Computed values

[DFT-HSE06] orthorhombic La4Pt3Au (Pmm2, orthorhombic), neutral La_i, 32-atom cell, μ_i = μ_i(pure element) (remark: doubtful: it includes the strain energy of another functional's geometry): formation enthalpy = 2.4 eV
[DFT-PBEsol] tetragonal Ta2NbO6 (P42/mnm, tetragonal), neutral Va_Nb, 36-atom cell, μ_i = μ_i(pure element): formation enthalpy = 1.0 eV
[DFT-HSE06] tetragonal Hg6S2Se3Te (P-4m2, tetragonal), neutral Va_S, 24-atom cell, μ_i = μ_i(pure element) (remark: doubtful: it includes the strain energy of another functional's geometry): formation enthalpy = 1.0 eV
[PET-OMAD-S+D3(BJ) (machine-learned potential)] monoclinic HfSn3S7Se (Cm, monoclinic), neutral Se_Sn (next to 5 S and 1 Se), 24-atom cell, μ_i = μ_i(pure element): formation enthalpy = 1.9 eV
[DFT-r2SCAN] orthorhombic Fe12B5Si (Immm, orthorhombic), neutral B_Fe (14-fold site), 36-atom cell, μ_i = μ_i(pure element) (remark: doubtful: the cells may differ in a second way, such as a distortion that only some of them made, so their differences needn't come from the stated change): formation enthalpy = 2.4 eV
[DFT-PBEsol] tetragonal Mg2WRh3 (P4/mmm, tetragonal), neutral W_Mg, 24-atom cell, μ_i = μ_i(pure element): formation enthalpy = 0.3 eV
[DFT-HSE06] MgIrP (Pnma), neutral H interstitial, 24-atom cell, from the pure elements (remark: doubtful: it includes the strain energy of another functional's geometry): formation enthalpy = 0.9 eV
[PET-OMat-S (machine-learned potential)] hexagonal Ba3In3Ga2 (P63/mmc, hexagonal), neutral N_i, 32-atom cell, μ_i = μ_i(pure element): formation enthalpy = 0.0 eV